{"compound": "hexagonal ordered Cd0.5Zn0.5Se", "space_group": "P6_3mc, #186", "system": "+3% biaxial strain in the (0001) plane, other dimensions held", "method": "DFT (PBEsol)", "mean electron mass [electron masses]": 0.06}